Computed values

## AlN(0001), with three F for every four top Al atoms, etch step *AlF2 + HF(g) → *AlF2-F + H (on 1 N) (HF splitting its H-F bond), 1.00 nm² surface cell
RPBE//r²SCAN+rVV10 results
remark: not checked against measurements; the polar slab has an unscreened field
activation energy Ea with respect to the adsorbed reactant state: 1.34 eV
TS energy relative to isolated reactants: 0.27 eV

## Si(100)-(2×1), with one OH and one H on each dimer, and every OH on the same side of the row, reaction O-H* + MoO2Cl2 → O-MoOCl2(OH)*, 1.18 nm² cell
HSE06-D3(BJ)//r²SCAN+rVV10 results
remark: r2SCAN+rVV10 missed its lab check on barriers; a higher saddle may lie on the way; an unconfirmed saddle
reaction barrier from the adsorbed state: 1.22 eV
ETS relative to the separated reactants: 0.17 eV

## α-cristobalite SiO2 cut along the (101) plane and hydroxylated to 4.9 Q³ Si–OH groups per nm², etch step (*O)3Si(OCH3) + HF(g) + H2O(g) → (*O)3SiF + CH3OH(g) + H2O(g) (HF replacing OCH3, with H2O as the proton's relay), 1.63 nm² surface cell
HSE06-D3(BJ)//r²SCAN+rVV10 with a CCSD(T) cluster correction results
remark: r2SCAN+rVV10 missed its lab check on barriers
activation energy Ea with respect to the adsorbed reactant state: 1.40 eV
TS energy relative to isolated reactants: 0.14 eV
activation energy of the reverse reaction starting from the adsorbed products: 1.29 eV
overall Ea (max. rise from any state to a later one, incl. desorption): 1.40 eV

## clean Mo(110) surface, reaction Et2S → C2H5S* + C2H5* (Et2S = diethyl sulfide), 1.12 nm² supercell
RPBE//r²SCAN+rVV10 results
remark: r2SCAN+rVV10 missed its lab check on barriers
reaction barrier from the adsorbed state: 0.94 eV
ETS relative to the separated reactants: -0.04 eV

## amorphous Al2O3 surface with an OH density of 7.2 nm⁻², reaction O-H* + HfCpCl3 → O-Hf(C5H5)Cl2* + HCl (HfCpCl3 = trichloro(cyclopentadienyl)hafnium), 1.11 nm² supercell
HSE06-D3(BJ)//r²SCAN+rVV10 results
remark: r2SCAN+rVV10 missed its lab check on barriers; a higher saddle may lie on the way; a lower path may exist; includes a surface proton's move; one patch of a glass that a learned potential made; other bonds change too; the slab has a lower form
reaction barrier from the adsorbed state: 1.02 eV

## amorphous HfO2 surface with an OH density of 6.7 nm⁻², reaction benzaldehyde → benzaldehyde* (bound by its C and its O), 1.19 nm² supercell
rev-vdW-DF2//r²SCAN+rVV10 results
remark: r2SCAN+rVV10 missed its lab check on barriers; one patch of a glass that a learned potential made
reaction barrier from the adsorbed state: 0.55 eV
ETS relative to the separated reactants: -0.60 eV

## β-phase Si3N4 (0001) surface functionalized with NH2 at 6.0 groups/nm² and NH at 6.0 groups/nm², etch step (*N)2(*NH)SiH + HF(g) → (*N)2SiHF···*NH2 (HF adding across the Si-N back bond (to *NH)), 1.50 nm² surface cell
HSE06-D3(BJ)//r²SCAN+rVV10 with a CCSD(T) cluster correction results
remark: r2SCAN+rVV10 missed its lab check on barriers; a higher saddle may lie on the way
activation energy Ea with respect to the adsorbed reactant state: 1.30 eV
TS energy relative to isolated reactants: 0.62 eV
reverse barrier height: 0.47 eV

## surface-fluorinated wurtzite ZnO(10-10), θ(F) = 11.9 nm⁻², ligand transfer F* + AlCl(CH3)2 → Cl* + AlF(CH3)2, which hands Cl to a top Zn atom (originally bonded to 4 F and 1 O; already with 1 Cl in place of as many F), 1.34 nm² surface cell
RPBE//r²SCAN+rVV10 results
remark: r2SCAN+rVV10 missed its lab check on barriers; a higher saddle may lie on the way; a lower path may exist; the surface is metastable, as it has a lower form
energy barrier from the adsorbed state: 0.19 eV
transition state energy with respect to the separated reactants: -0.30 eV
activation energy of the reverse reaction, measured from the adsorbed products: 0.51 eV
overall activation barrier including product desorption (maximum energy increase from any state to a subsequent one): 0.30 eV

## stepped 4H-SiC(0001) surface with bilayer steps, H-terminated except at the reaction site, reaction SiH2Cl* + H* → SiH2* + HCl(g) (elimination from an adsorbed fragment; the group's Cl leaves with the other site's H) at an atom of a step's edge and the lower terrace's nearest (C-SiH2Cl and Si-H), 2.62 nm² surface cell
ωB97M-V//r²SCAN+rVV10 with a CCSD(T) cluster correction results
remark: not checked against measurements; the reference surface relaxed to a lower form
barrier height: 2.80 eV
reverse reaction barrier relative to the adsorbed product state: 1.34 eV

## non-crystalline Si2N2O with functional groups at areal densities of 1.7 nm⁻² (NH2), 3.4 nm⁻² (OH) and 3.4 nm⁻² (NH), etch step (*NH)2(*O)SiF + H2O(g) → (*NH)(*O)SiF(OH) + *NH2 (H2O breaking the Si-N back bond), 1.18 nm² cell, at the silicon atom that initially has bonds of 1.59 Å to fluorine, 1.64 Å to oxygen and 1.69 and 1.71 Å to nitrogen and loses the 1.71 Å bond
RPBE//r²SCAN+rVV10 results
remark: r2SCAN+rVV10 missed its lab check on barriers; its edge-sharing tetrahedra may be unusually reactive; one patch of a glass that a learned potential made; one site of one small amorphous model; the surface is metastable, as it has a lower form
activation energy Ea with respect to the adsorbed reactant state: 1.33 eV
TS energy relative to isolated reactants: 1.27 eV
reverse barrier height: 1.62 eV

## clean Cu(111) surface, reaction AcOH → C2H3O2* + H* (by C-H scission; AcOH = acetic acid), 0.88 nm² supercell
r²SCAN+rVV10 results
remark: this method missed its lab check on barriers
reaction barrier from the adsorbed state: 1.30 eV
ETS relative to the separated reactants: 0.63 eV

## pristine C54-TiSi2(001), reaction MoCl5 → MoCl5* (between the inhibitors) at a full inhibitor layer of butylphosphonic acid (bound by BuPO3H2 → PC4H10O3* + H*; 3.8 per nm²), 1.57 nm² supercell
r²SCAN+rVV10 results
remark: not checked against measurements; the adsorbed precursor is ionized, so this holds only at about one per cell; the slab has a lower form; the top may be a constrained point on the way into the layer
reaction barrier from the adsorbed state: 0.50 eV

## clean Si(001)-(2×1), reaction SiH3CH3(g) → SiH2CH3* + H* (dissociative adsorption; SiH2CH3 goes to the Ge atom and H to the Si atom) at the two atoms of one dimer (bare Si and bare Ge), 2.36 nm² surface cell
rev-vdW-DF2//r²SCAN+rVV10 results
remark: r2SCAN+rVV10 missed its lab check on barriers
energy barrier measured from the adsorbed state: 0.51 eV
ETS relative to separated reactants: -0.08 eV
activation energy of the reverse reaction: 1.68 eV
Ea,overall (largest energy increase from any state to a later one): 0.51 eV

## bare TiN(100) slab, reaction SiMe(NMe2)3 → C7H20N3Si* + H* (by C-H scission, on the surface's metal atoms; SiMe(NMe2)3 = tris(dimethylamino)(methyl)silane), 1.16 nm² supercell
optB88-vdW//r²SCAN+rVV10 results
remark: r2SCAN+rVV10 missed its lab check on barriers
reaction barrier from the adsorbed state: 1.68 eV
ETS relative to the separated reactants: 0.43 eV

## clean Ge(001)-(2×1), reaction H2O(g) → OH* + H* (dissociative adsorption) at the two atoms of one dimer (bare Ge and bare Ge), 2.56 nm² surface cell
rev-vdW-DF2//r²SCAN+rVV10 results
remark: r2SCAN+rVV10 missed its lab check on barriers
energy barrier measured from the adsorbed state: 0.83 eV
ETS relative to separated reactants: 0.35 eV
activation energy of the reverse reaction: 1.24 eV

## hydroxylated monoclinic ZrO2(-111), with 4.5 bridging OH per nm², reaction O-H* + RuCpEt(CO)2 → O-RuEt(CO)2* + CpH (RuCpEt(CO)2 = dicarbonyl(cyclopentadienyl)(ethyl)ruthenium), 1.33 nm² cell
HSE06-D3(BJ)//r²SCAN+rVV10 results
remark: r2SCAN+rVV10 missed its lab check on barriers
reaction barrier from the adsorbed state: 1.31 eV
ETS relative to the separated reactants: 0.26 eV

## clean GaN(0001) with N adatoms, strained by +3.0% in its plane, reaction 2 N (adatoms) → N2(g) (desorption of a group V dimer) at two adatoms in neighbouring hollows (bare N and bare N), not counting the cost of moving one adatom there from the 2×2 pattern, 1.11 nm² cell
RPBE//r²SCAN+rVV10 results
remark: not checked against measurements; a spin crossing wasn't calculated; the surface rearranged as it relaxed
barrier height: 2.43 eV

## adsorbate-free GaAs(110), reaction Hf(NMe2)4 → Hf(NMe2)3* + NMe2* (dissociative adsorption), 1.35 nm² surface cell
r²SCAN+rVV10 results
remark: this method missed its lab check on barriers; the saddle may be that of another motion
energy barrier measured from the adsorbed state: 0.93 eV
ETS relative to separated reactants: -1.12 eV
activation energy of the reverse reaction: 0.09 eV
Ea,overall (largest energy increase from any state to a later one): 0.93 eV

## amorphous InGaZnO4 surface with an OH density of 6.9 nm⁻², reaction O-H* + O-Si(SiCl3)Cl2* → (O)2Si(SiCl3)Cl* + HCl (later ligand exchange; following O-H* + Si2Cl6 → O-Si(SiCl3)Cl2* + HCl; the grafted Si is bonded to one O of the surface; SiCl3 = trichlorosilyl), 1.16 nm² surface cell
RPBE//r²SCAN+rVV10 results
remark: r2SCAN+rVV10 missed its lab check on barriers; may be largely strain; one patch of a glass that a learned potential made
barrier height: 0.56 eV
reverse reaction barrier relative to the adsorbed product state: 0.60 eV
effective energy barrier including the desorption step (largest climb from any state to any later state): 0.56 eV

## clean Ir(111) surface, etch step O2(g) → O (on 1 Ir) + O (on 3 Ir) (O2 breaking its O-O bond), 1.02 nm² surface cell
r²SCAN+rVV10 results
remark: not checked against measurements
energy barrier from the adsorbed state: 0.14 eV
transition state energy with respect to the separated reactants: -1.22 eV
activation energy of the reverse reaction: 1.34 eV

## Cu2O(100) surface bearing 5.6 bridging OH groups per nm², representing the native oxide of copper, reaction MoCp2H2 → MoH(C5H5)2* + H* (MoCp2H2 = bis(cyclopentadienyl)dihydridomolybdenum), 1.43 nm² supercell
r²SCAN+rVV10 results
remark: this method missed its lab check on barriers; a lower path may exist
reaction barrier from the adsorbed state: 1.64 eV
ETS relative to the separated reactants: 0.57 eV

## clean (110) face of AlAs, reaction Ga(CH3)3(g) → Ga(CH3)2* + CH3* (dissociative adsorption; Ga(CH3)2 goes to the As atom and CH3 to the Al atom) at two bonded surface atoms (bare Al and bare As), 1.36 nm² surface cell
r²SCAN+rVV10 results
remark: this method missed its lab check on barriers; a lower path may exist; no saddle was found
reaction barrier referenced to the starting point of the path: 0.00 eV